When Ca2InGaON2 (Pnma) is calculated with DFT-r2SCAN, the volume is 15 Å3/atom.

When Hg2MnF6 (P21/c) is calculated with r²SCAN+U+rVV10, the volume is 12 Å3/atom.

When Ti3Ni3As (P1) (no spin) is calculated with DFT-r2SCAN, the volume is 14 Å3/atom.

When Co2Zn3 (I4/mmm) is calculated with r²SCAN+rVV10, the volume is 12 Å3/atom.